{"compound": "pristine Ru(0001)", "system": "reaction Hf(MeCp)2Me(OMe) → Hf(MeCp)2(OMe)* + Me* (Hf(MeCp)2Me(OMe) = methoxo(methyl)bis(methylcyclopentadienyl)hafnium) at a full inhibitor layer of ethanol (bound by EtOH → C2H5O* + ½ H2; 5.7 per nm²), surface cell area 1.57 nm²", "method": "optB88-vdW//r2SCAN+rVV10", "remark": "not checked against measurements; an unconfirmed saddle; the inhibitors move aside, over an unknown barrier", "apparent activation energy relative to the separated reactants [eV]": 1.65, "activation energy E_a referenced to the adsorbed state [eV]": 2.48, "ΔE_TS, inhibited minus uninhibited surface, each at its best site [eV]": 2.96}
{"compound": "bare (100) face of TiN", "system": "reaction RuCp2 → C10H9Ru* + H* (by C-H scission, with the H going to the surface's N; RuCp2 = bis(cyclopentadienyl)ruthenium) at a full inhibitor layer of aniline (bound by aniline → C6H6N* + ½ H2; 4.5 per nm²), less one molecule per cell,, surface cell area 1.78 nm²", "method": "r2SCAN+rVV10", "remark": "not checked against measurements", "apparent activation energy relative to the separated reactants [eV]": 1.13, "activation energy E_a referenced to the adsorbed state [eV]": 2.49, "ΔE_TS, inhibited minus uninhibited surface, each at its best site [eV]": 0.90, "reaction energy before product desorption, relative to the separated reactants [eV]": 0.96}
{"compound": "a-Al2O3 with a surface OH coverage of 7.2 per nm²", "system": "reaction Mo(cht)(CO)3 → Mo(cht)(CO)2* + CO (Mo(cht)(CO)3 = tricarbonyl(cycloheptatriene)molybdenum) at a full inhibitor layer of butylphosphonic acid (bound by BuPO3H2 + OH* → PC4H10O3* + H2O; 5.4 per nm²), surface cell area 1.11 nm²", "method": "optB88-vdW//r2SCAN+rVV10", "remark": "not checked against measurements; from a constrained structure, not a true saddle; one patch of a glass that a learned potential made; the reference layer relaxed to a lower form; the slab has a lower form", "apparent activation energy relative to the separated reactants [eV]": 13.06, "activation energy E_a referenced to the adsorbed state [eV]": 14.02, "ΔE_TS, inhibited minus uninhibited surface, each at its best site [eV]": 12.91}
{"compound": "bare Cu(111)", "system": "reaction RuO4 → RuO3* + O* at a full inhibitor layer of CF3COOH (bound by CF3COOH → C2O2F3* + ½ H2; 6.1 per nm²), less one molecule per cell,, 1.48 nm² cell", "method": "rev-vdW-DF2//r2SCAN+rVV10", "remark": "not checked against measurements; its electronic state is in doubt; the inhibitors move aside, over an unknown barrier", "apparent activation energy relative to the separated reactants [eV]": -1.42, "activation energy E_a referenced to the adsorbed state [eV]": 0.98, "ΔE_TS, inhibited minus uninhibited surface, each at its best site [eV]": 0.38}
{"compound": "amorphous SiO2 with 4.1 OH per nm²", "system": "reaction Ru(chd)(CO)3 → Ru(chd)(CO)2* + CO (Ru(chd)(CO)3 = tricarbonyl(1,3-cyclohexadiene)ruthenium) at a full inhibitor layer of acetic acid (bound by AcOH + OH* → C2H3O2* + H2O; 3.4 per nm²), 1.45 nm² cell", "method": "rev-vdW-DF2//r2SCAN+rVV10", "remark": "not checked against measurements; one patch of a glass that a learned potential made; the slab has a lower form", "apparent activation energy relative to the separated reactants [eV]": 1.06, "activation energy E_a referenced to the adsorbed state [eV]": 1.69, "ΔE_TS, inhibited minus uninhibited surface, each at its best site [eV]": 0.06, "reaction energy before product desorption, relative to the separated reactants [eV]": 0.89, "ΔE, separated reactants → separated products [eV]": 1.14}
{"compound": "a-Si3N4 with 4.3 NH2/nm² and 4.3 NH/nm²", "system": "reaction [C2H3O2]* + Ru(EtCp)2 → EtCp* + [C2H3O2]Ru(EtCp) (Ru(EtCp)2 = bis(ethylcyclopentadienyl)ruthenium) at a full inhibitor layer of acetic acid (bound by AcOH + NH2* → C2H3O2* + NH3; 4.3 per nm²), less one molecule per cell,, surface cell area 1.16 nm²", "method": "optB88-vdW//r2SCAN+rVV10", "remark": "not checked against measurements; from a constrained structure, not a true saddle; its edge-sharing tetrahedra may be unusually reactive; one patch of a glass that a learned potential made; the slab has a lower form", "apparent activation energy relative to the separated reactants [eV]": 3.99, "activation energy E_a referenced to the adsorbed state [eV]": 5.14}
{"compound": "a-HfO2 with a surface OH coverage of 6.7 per nm²", "system": "reaction O-H* + Ru(EtCp)2 → O-Ru(EtCp)* + EtCpH (Ru(EtCp)2 = bis(ethylcyclopentadienyl)ruthenium) at a full inhibitor layer of butylphosphonic acid (bound by BuPO3H2 + OH* → PC4H10O3* + H2O; 3.3 per nm²), less one molecule per cell,, surface cell area 1.19 nm²", "method": "rev-vdW-DF2//r2SCAN+rVV10", "remark": "not checked against measurements; an unconfirmed saddle; one patch of a glass that a learned potential made", "apparent activation energy relative to the separated reactants [eV]": 0.76, "activation energy E_a referenced to the adsorbed state [eV]": 1.93, "ΔE_TS, inhibited minus uninhibited surface, each at its best site [eV]": -0.06}
{"compound": "a-HfSiO4", "system": "reaction Si-O + H2 → Si-H + H-O of one molecule with one Si-O bond, mean of representative bonds, n = 3", "method": "rev-vdW-DF2 on r2SCAN+rVV10 geometries", "remark": "barely checked against measurements; a learned potential made the glass; probably about 0.2 eV too low, to judge by coupled cluster on molecules; the search is unsure in glasses with a metal; at some sites the attacked bond doesn't fully break; at some sites a higher saddle may lie on the way", "barrier height ΔE‡ relative to the infinitely separated molecule and glass [eV]": 2.51, "E_a (from the molecule's lowest state next to the bond) [eV]": 2.55}